compound  case  method  remark  result
crystalline silicon (Fd-3m) doped to 1.5×10²¹ cm⁻³ with substitutional nitrogen (3.12 atomic percent)  periodic array of neutral dopants, at the undoped r2SCAN lattice, a competing form, site symmetry -43m  r²SCAN  not checked against measurements  energy above the ground-state defect configuration with 3m site symmetry 0.18 eV; mean nearest-neighbour distance of nitrogen 2.043 Å; magnitude of the N off-centring from the lattice site 0.00 Å
diamond (Fd-3m) with N_C defects at a concentration of 2.8×10²¹ cm⁻³ (site fraction 1.56%)  periodic array of neutral dopants, at the undoped r2SCAN lattice, a competing form, site symmetry -43m  r²SCAN  not checked against measurements  energy above the ground-state defect configuration with 3m site symmetry 0.83 eV; mean nearest-neighbour distance of nitrogen 1.593 Å; magnitude of the N off-centring from the lattice site 0.00 Å
4H-SiC (P63mc) with As on 2.08% of the C sites (1.0×10²¹ cm⁻³)  periodic array of neutral dopants, site beside 4 Si (hexagonal), at the undoped r2SCAN lattice, a competing form, moved to the site beside 4 Si (quasi-cubic), site symmetry 3m  r²SCAN  not checked against measurements  energy above the ground-state defect configuration with 3m site symmetry 0.04 eV; mean nearest-neighbour distance of arsenic 2.202 Å; smallest first-neighbour distance around arsenic 2.200 Å; maximum nearest-neighbor (NN) distance d_max of As 2.202 Å; magnitude of the As off-centring from the lattice site 0.02 Å